DFT results

| crystal | space group | functional | remark | E_form [eV atom⁻¹] |
|---|---|---|---|---|
| Zr2ZnC | R-3m | PET-MAD-S 1.6 (machine-learned potential) | - | -0.65 |
| TaAu4 | C2/m | SevenNet-l3i5 (machine-learned potential) | doubtful: it relaxed to a cell whose proportions differ from the given one's by over 8% | -0.01 |
| Cu2HgGeTe3Se | Cm | PET-MAD-S 1.6 (machine-learned potential) | - | -0.18 |
| ordered CaHf0.5Zr0.5As2 | P2/m | MS-PBEl | - | -1.18 |
| ScWN3 | P21/m | PET-OMAD-S (machine-learned potential) | - | -1.04 |
| Ta3GaC | Cmcm | PET-OMAD-S (machine-learned potential) | - | -0.55 |
| HfZr2Ru3Fe3Si3 | Imm2 | hybrid DFT (HSE06) | - | -0.53 |
| Fr2CsHF2 | C2/m | DFT (r2SCAN) | - | -1.93 |